hexagonal perovskite RbMgH₃ (#194) | r²SCAN | hole polaron mass: 1.6 m_e
CdAl₄As₄Se (#160) | r²SCAN | hole polaron mass: 0.75 m_e
antiperovskite Ca₃PN (#62) | r²SCAN | hole polaron mass: 1.1 m_e
chalcopyrite LiGaTe₂ | r²SCAN+rVV10 and r²SCAN | hole polaron mass: 0.49 m_e
Er₂OS₂ (#14) | r²SCAN | hole polaron mass: 1.6 m_e
Mg₂HgZnSe₄ (#121) | r²SCAN+rVV10 and r²SCAN | hole polaron mass: 1.1 m_e
Ca2InAlS5 (Cmc21) | r²SCAN | hole polaron mass: 3.9 m_e
ScSnO₂F (#99) | r²SCAN | hole polaron mass: 4.9 m_e
ordered In₀.₂₅Al₀.₇₅P (#215) | r²SCAN | hole polaron mass: 0.70 m_e
YSbO₄ (#15) | r²SCAN | hole polaron mass: 17 m_e
AgCuInGaTe₄ (#82) | r²SCAN+rVV10 and r²SCAN | hole polaron mass: 0.32 m_e
ordered CdSe₀.₇₅S₀.₂₅ (#31) | r²SCAN+rVV10 and r²SCAN | hole polaron mass: 1.3 m_e